Computed values

MnFeGe (P31m, #157), substitutional Al on the Ge site (next to 6 Fe and 3 Mn), 1 in 9 by DFT-r2SCAN -> density of states within about 0.4 eV of the Fermi energy 0.557 states/eV per atom, spin polarization ratio near the Fermi energy -61.90 %, total magnetic moment per cell 47.9 μ_B, largest atomic spin magnetic moment 3.444 μ_B
ordered NbWS₃.₅Te₀.₅ (P3m1, #156), substitutional Sb on the Nb site (3-fold site), 25% Sb by HSE06+D3(BJ) -> density of states within about 0.4 eV of the Fermi energy 0.281 states/eV per atom